Calculated properties

Calculations on an O atom (bonded to 1 In, 1 Ga and 2 Zn; to 1 In, 1 Ga and 1 Zn without the defect; 2.96 Å from the defect) at an O vacancy with one H 2.7 Å away (charge -1; as H on metal; the missing O was bonded to 2 In and 1 Ga; the metals nearest to the vacant site are In at 1.5 Å, Ga at 1.7 Å, In at 2.9 Å, Zn at 3.2 Å and In at 3.3 Å) in amorphous mixed oxide of indium, gallium and zinc in the atomic proportions 3:1:1 with LAK on r2SCAN geometries (remark: such values missed their lab check; a learned potential made the glass; metals trap two of the electrons, and in HSE06 such forms are almost never as stable as charge +1; includes a lasting rearrangement of the glass) yield a ¹⁷O C_Q of 4.38 MHz. With r2SCAN, we obtain for a substitutional iron impurity at the gallium site in GaAs (gallium arsenide) (μ$_{tot}$(q = 0) = 5 μB, μ$_{tot}$(q = -1) = 4 μB) (remark: such values missed their lab check) a ΔE$_{rel}$ at q = 0, initial geometry q = -1 of 0.07 eV, a HR factor, q = 0, starting at the q = -1 geometry of 3.0, an effective vibrational energy ħΩ of the charge 0 state along the 0/-1 configuration coordinate of 19 meV, a ΔE$_{rel}$ at q = -1, initial geometry q = 0 of 0.07 eV, a HR factor, q = -1, starting at the q = 0 geometry of 3.0 and an effective vibrational energy ħΩ of the charge -1 state along the 0/-1 configuration coordinate of 20 meV. Calculations on an O atom (bonded to 2 In and 1 Zn; 2.90 Å from the defect) at an O vacancy (charge 0; the missing O was bonded to 3 In and 1 Zn; nearest metals Zn at 1.7 Å, In at 2.0 Å, In at 2.2 Å, In at 2.8 Å and Zn at 3.0 Å) in amorphous mixed oxide of indium, gallium and zinc in the atomic proportions 5:1:3 with r2SCAN (remark: such values missed their lab check; a learned potential made the glass; it may ionize in a larger cell) yield a ¹⁷O C_Q of 4.71 MHz and a quadrupolar asymmetry of 0.43. With r2SCAN+rVV10, we obtain for the reaction GaCl3(g) → GaCl2* + Cl* (dissociative adsorption) at two neighbouring atoms of a step's edge (bare Si and bare Si) on otherwise hydrogen-terminated Si(001) 2x1 surface with non-rebonded SB-type steps (periodic surface cell, 4.73 nm²) (remark: this method missed its lab check on barriers; a barrierless path may exist; a higher saddle may lie on the way; a spin crossing wasn't calculated; the saddle covers only a later part of the step; the saddle covers only part of the step) a barrier for the reverse reaction of 0.45 eV. With r2SCAN, we obtain for a V_As–Cl complex near the Al$_{2}$O$_{3}$/cation-terminated In$_{0.5}$Ga$_{0.5}$As(001) interface (2.0 Å into In$_{0.5}$Ga$_{0.5}$As from interface 1 (cation-terminated top (001) face of In$_{0.5}$Ga$_{0.5}$As, in contact with Al$_{2}$O$_{3}$)) (remark: one site in one model; shallow levels aren't counted) a stable charge state for E$_{F}$ from E$_{V}$ to E$_{C}$ in In$_{0.5}$Ga$_{0.5}$As of 2 e. With HSE06, we obtain for a substitutional erbium impurity at the indium site in ordered In$_{0.5}$Al$_{0.5}$P (P$\bar{4}$m2, tetragonal) a minimum Er–P interatomic distance in charge state 0 of 2.64 Å and a distance of the Er atom from the lattice site, charge 0 of 0.02 Å. Calculations on an isolated Pb atom on suspended single-layer h-BN containing a hexavacancy (one hexagonal ring removed) with HSE06+rVV10 on r2SCAN+rVV10 geometries (remark: not checked against measurements; leaving the opening costs more; this method shows no barrier at that structure) yield a ΔE‡ for passage through the sheet, relative to the landing site of -0.01 eV. With HSE06, we obtain for Hf on In's site next to Mg on In's site in bixbyite In2O3 (Ia-3) (in its lowest form at each charge) (remark: not checked against measurements) a ΔE$_{f}$ (q = 0) at a hydrostatic volume change ΔV/V$_{0}$ = -1.5% of -97 meV, a ΔE$_{f}$ (q = 0) at a hydrostatic volume change ΔV/V$_{0}$ = +1.5% of 90 meV, an E$_{f}$(ε) − E$_{f}$(0) for charge state q = 0, biaxial strain ε = -2% in the (001) plane, most favorable orientation of -146 meV, an E$_{f}$(ε) − E$_{f}$(0) for charge state q = 0, biaxial strain ε = +2% in the (001) plane, most favorable orientation of 106 meV, an E$_{form}$(ε = -1%) − E$_{form}$(ε = 0), uniaxial σ ∥ [110], q = 0, lowest-energy orientation of -29 meV and an E$_{form}$(ε = +1%) − E$_{form}$(ε = 0), uniaxial σ ∥ [110], q = 0, lowest-energy orientation of 16 meV. Calculations on gas-phase protolytic ligand exchange between PtCl₂(CO)₂ and (CH₃)₂NNH₂ forming Pt(CH₃N(CH₃)NH)Cl(CO)₂ and HCl with ωB97M-V//ωB97X-D3(BJ) (remark: this method missed its lab check on activation energies) yield a ΔH‡ (298 K, singlet path, vs. separated reactants) of 141.6 kJ/mol. With RPBE on rescaled r2SCAN geometries, we obtain for a free-standing 2.4 nm thick (111) film of Al2Sc (Fd-3m) (21 atomic layers, both faces Al-terminated and cut 1.64 Å above the next Sc layer, 300 K, current along [10-1]) (remark: not checked against measurements) a ballistic conductance divided by width (G$_{b}$/W) of 13.6 G₀/nm, a conductance per unit cross-section in the ballistic limit of 0.435 ×10¹⁵ S/m², a Sharvin conductance per unit area relative to the bulk value of 0.816 and a fraction of bulk conductivity at the same constant scattering time of 0.634. With r2SCAN+rVV10, we obtain for the reaction SiMe3(NHSiMe3) → SiMe3* + NHSiMe3* (dissociative adsorption) on monoclinic HfO$_{2}$($\bar{1}$11), bare (slab area 1.31 nm² per cell) (remark: so low a frequency is only rough) a lower limit for the imaginary reaction-coordinate frequency of the activated complex of 55 cm⁻¹. Calculations on the O knock-on in InGaZnO$_{4}$ (IGZO) (layered, Ga/Zn-ordered structure, axes b < a < c, bonded to 3 In and 1 Zn, 182-atom cell at 0 K, kicked along [0.04 1 0.49], 31° from pointing at a bonded neighbour, on a line that passes 1.1 Å from the O atom 2.6 Å ahead) with r2SCAN molecular dynamics (remark: this method missed its lab check in oxides; may be off, as a trajectory didn't conserve energy well; from the kinematics of one head-on collision with a free atom) yield a minimum xenon ion kinetic energy to reach the recoil threshold for any stable defect of 50.9 eV and a minimum electron kinetic energy to reach the recoil threshold for any residual lattice damage of 128 keV.